Calculated properties

AgPtCo3Rh (No. 8), Cu at the Ag position, 1 in every 6 substituted; PET-OMat-S (machine-learned potential); substitution energy E_sub: -0.53 eV
GaIn5As4Sb2 (No. 25), Al at the In position (site 1 of 5), 1 in every 10 substituted; r2SCAN meta-GGA; calculated energy of the lowest unoccupied state relative to the highest occupied state: 0.000 eV
PdSn, (110) film, about 10 Å thick, with Si for the outermost Sn; HISS; calculated electronic band gap: 0.00 eV
Ti2ZrN3 (No. 164), neutral vacancy on the Ti sublattice (site 3 of 3), relative to the pure elements, supercell of 48 atoms; HSE06 hybrid DFT (remark: doubtful: it includes the strain energy of another functional's geometry); defect formation enthalpy ΔHf: 3.56 eV
SrMg2WN4 (Pmn21); r2SCAN+D3(BJ); calculated widest band gap in the vicinity of the Fermi level: 3.315 eV; calculated energy of the lowest unoccupied state relative to the highest occupied state: 3.315 eV
Ga2TiHf2 (No. 127), (100) surface plane, film 3.5 angstroms in thickness; r2SCAN meta-GGA; ⟨dNN⟩: 2.753 angstrom; separation of the film's two opposite outermost atomic planes: 2.269 angstrom; shortest interatomic distance: 2.717 angstrom
GaRh6Sc5 (No. 71), neutral vacancy on the Sc sublattice (site 2 of 3), relative to the pure elements, supercell of 24 atoms; MACE-MPA-0 (machine-learned potential); defect formation enthalpy ΔHf: 3.28 eV
BiSAt (No. 11); rVV10; calculated widest band gap in the vicinity of the Fermi level: 1.090 eV; calculated energy of the lowest unoccupied state relative to the highest occupied state: 1.090 eV
In2ZnZr3 (No. 123), neutral O interstitial, 24-atom simulation cell; optPBE-vdW; DOS near EF (about ±0.4 eV): 0.679 states/eV per atom
MgSn3O4 (I4mm), sheet, 1 layer; r2SCAN meta-GGA; calculated electronic band gap: 1.16 eV
PdRbCsS2 (No. 44), (010) surface plane, film 11.0 angstroms in thickness; HSE03; electron affinity: 3.09 eV
NiS6F2 (No. 12), nanosheet, N = 2 layers; rVV10 (remark: not the ground state); cleaving energy: 0.46 J/m2
Ga9Zn2Ca3 (No. 12), Hg at the Ga position (12-fold site), 1 in every 18 substituted; r2SCAN meta-GGA; DOS near EF (about ±0.4 eV): 0.307 states/eV per atom
Al2Pt3 (No. 194), (0001) surface plane, film 6.5 angstroms in thickness; r2SCAN+SOC (remark: doubtful: it includes the strain energy of another functional's geometry); surface energy per unit area: 1.11 J/m2
Y3Co3In (Cmcm), neutral Y-on-Co antisite (next to 1 Co), 42-atom cell; r2SCAN meta-GGA; DOS near EF (about ±0.4 eV): 0.786 states/eV per atom; DOS spin polarization near EF: -23.92 %; net magnetic moment of the simulation cell (spin only): 13.52 μ_B; max. atomic spin moment ms: 1.647 μ_B
Na2AgTlF6 (R3), neutral Tl-on-Ag antisite, 40-atom cell, from the pure elements; SOGGA; defect formation enthalpy ΔHf: -1.57 eV
pyrite-type PdN2 (Pa-3), V substituting for Pd, 1 in 16; HSE06 hybrid DFT (remark: doubtful: the moment doesn't fit the electron count, so bands are partly filled on this k-mesh); calculated energy of the lowest unoccupied state relative to the highest occupied state: 0.000 eV; net magnetic moment of the simulation cell (spin only): 3.5 μ_B; max. atomic spin moment ms: 2.544 μ_B
NiLa2O4 (No. 64), P at the O position (next to 2 Ni), with 12.5% phosphorus; MGGAC; DOS near EF (about ±0.4 eV): 0.205 states/eV per atom; DOS spin polarization near EF: -52.63 %; net magnetic moment of the simulation cell (spin only): 3.502 μ_B; max. atomic spin moment ms: 1.395 μ_B
CuPt2 (No. 62), (001) surface plane, film 16.2 angstroms in thickness; DFT (PBEsol); electron work function: 5.12 eV
Al5GaN4P2 (No. 156), neutral Al on the P site (next to 4 Al), relative to the pure elements, supercell of 36 atoms; DFT (PBEsol); defect formation enthalpy ΔHf: 2.05 eV
Sr2ZnPBi (No. 11); HSE06 hybrid DFT; calculated electronic band gap: 0.78 eV
Zn3AsPO8 (No. 1); r2SCAN+D3(BJ); harmonic mean of the directional hole effective masses: 2.019 m_e; ω_max(Γ) of the simulation cell: 1101 1/cm; E_mix (ref. Zn3P2O8 and Zn3As2O8, both P-1): -0.496 meV atom⁻¹
Te4O6ClF3 (No. 1); r2SCAN+D3(BJ); calculated electronic band gap: 3.56 eV
BaCaTi2O6 (P4mm); HSE06 hybrid DFT; calculated electronic band gap: 3.25 eV
CoZr4P (No. 124), Rh at the Co position, 1 in every 4 substituted; DFT (PBEsol); substitution energy E_sub: -0.84 eV
AlPdPt2 (No. 127), Ir at the Pt position, 1 in every 16 substituted; HSEsol; DOS near EF (about ±0.4 eV): 0.355 states/eV per atom
Fe8TiY3 (No. 8); r2SCAN meta-GGA (remark: doubtful); lattice parameter a: 8.869 angstrom; length of lattice vector b: 5.123 angstrom; cell length c: 8.866 angstrom
Cu4Ag3 (No. 139), (100) surface plane, film 5.7 angstroms in thickness; DFT-LDA (remark: doubtful: it includes the strain energy of another functional's geometry); surface energy per unit area: 1.88 J/m2
gallium diiodide (No. 5), (100) surface plane, film 8.2 angstroms in thickness; HSE06 hybrid DFT; calculated electronic band gap: 3.53 eV
Hf3ZrTiN5 (R3m), C substituting for N (site 2 of 5), 1 in 20; r2SCAN meta-GGA; DOS near EF (about ±0.4 eV): 0.318 states/eV per atom
HgCd2Mg3S6 (No. 156), Au at the Hg position, 1 in every 4 substituted; M06-SX (remark: doubtful); calculated widest band gap in the vicinity of the Fermi level: 1.627 eV; net magnetic moment of the simulation cell (spin only): 0.000 μ_B; max. atomic spin moment ms: 0.000 μ_B
SnRhSr (No. 129), neutral vacancy on the Sn sublattice, relative to the pure elements, supercell of 24 atoms; DFT (PBEsol); defect formation enthalpy ΔHf: 2.86 eV